Computed values

InS$_3$Sb (space group R3c, no. 161) | hybrid DFT (HSE06) | formation energy from the elements -0.39 eV/atom
Cd$_2$GaNaO$_4$ (space group I$\bar{4}$2m, no. 121) | PBEsol+U (remark: doubtful) | static dielectric constant 9.3